* wurtzite AlN (space group P63mc), interstitial C, charge +2, no free-carrier scattering, 1e20 defects/cm³, averaged over directions: HSE06 (partly with r2SCAN force constants) + T-matrix and Boltzmann transport (remark: the same calculation in r2SCAN missed its lab check on dopants that give free carriers; the defect's scattering is probably a little low; from a small supercell, whose images affect the defect strongly; rough, as a distortion around the defect is nearly unstable) lattice thermal conductivity at 300 K (free paths limited by boundaries to 20 nm) 25.4 W/(m K), lattice thermal conductivity at 300 K (free paths limited by boundaries to 100 nm) 46.4 W/(m K), lattice thermal conductivity at 300 K (free paths limited by boundaries to 1000 nm) 66.1 W/(m K)
* monoclinic gallium(III) oxide, gold-for-gallium substitution, octahedral Ga site, charge +2, no free-carrier scattering, averaged over directions: PBEsol (partly with r2SCAN force constants) + T-matrix and Boltzmann transport (remark: the same calculation in r2SCAN missed its lab check on dopants that give free carriers; the defect's scattering is probably a little low) lattice thermal conductivity at 300 K (1e17 defects/cm³) 17.0 W/(m K), lattice thermal conductivity at 300 K (1e18 defects/cm³) 16.9 W/(m K), lattice thermal conductivity at 300 K (1e19 defects/cm³) 16.6 W/(m K), lattice thermal conductivity at 300 K (1e20 defects/cm³) 14.3 W/(m K), lattice thermal conductivity at 300 K (1e21 defects/cm³) 7.87 W/(m K)
* 3C-SiC (space group F-43m), Cr on C's site, charge +1, 3 unpaired electrons, Cr relaxed off the site, like an interstitial beside a vacancy, no free-carrier scattering: PBEsol (partly with r2SCAN force constants) + T-matrix and Boltzmann transport (remark: the same calculation in r2SCAN missed its lab check on dopants that give free carriers; the defect's scattering is probably a little low; leaves out scattering by the defect's spin or reorientation; may not be converged in the phonon mesh) lattice thermal conductivity at 300 K (1e17 defects/cm³) 480 W/(m K), lattice thermal conductivity at 300 K (1e18 defects/cm³) 460 W/(m K), lattice thermal conductivity at 300 K (1e19 defects/cm³) 345 W/(m K), lattice thermal conductivity at 300 K (1e20 defects/cm³) 141 W/(m K)
* ZnInGaO4 (indium gallium zinc oxide) (space group R3m), lithium-for-indium substitution, ordered model, charge -2, no free-carrier scattering, 1e20 defects/cm³, averaged over directions: HSE06 (partly with r2SCAN force constants) + T-matrix and Boltzmann transport (remark: the same calculation in r2SCAN missed its lab check on dopants that give free carriers; the defect's scattering is probably a little low; the real, disordered material conducts heat much less well; rough, as an atom is too loosely held to be harmonic) lattice thermal conductivity at 300 K (free paths limited by boundaries to 20 nm) 4.84 W/(m K), lattice thermal conductivity at 300 K (free paths limited by boundaries to 100 nm) 8.08 W/(m K), lattice thermal conductivity at 300 K (free paths limited by boundaries to 1000 nm) 13.4 W/(m K)